- amorphous InGaZnO4 (cooled at 3 K/ps), O atom (bonded to 3 In and 1 Ga; 3.10 Å from the defect) at an O vacancy holding two H (charge 0; as two H on metals; the missing O was bonded to 2 In and 1 Zn; nearest metals In at 2.0 Å, In at 2.1 Å, Zn at 2.2 Å, Ga at 2.9 Å and Zn at 3.3 Å): r²SCAN (remark: not checked against measurements; a learned potential made the glass; with the core hole its sign may differ) initial-state O 1s core-level shift (CLS) from the mean O binding energy in the defect-free film 0.27 eV, change in the atom's initial-state O 1s binding energy on introducing the defect 0.02 eV